Q: What does HSE06-D3(BJ)//r²SCAN+rVV10 give for tetrakis(ethylmethylamido)hafnium adsorbed on amorphous HfO2 surface with 6.7 F atoms per nm² (1.19 nm² cell) (remark: not checked against measurements; crowded by its periodic images; one patch of a glass that a learned potential made; the slab has a lower form)?
A: The molecular adsorption energy (negative if bound) is -2.94 eV.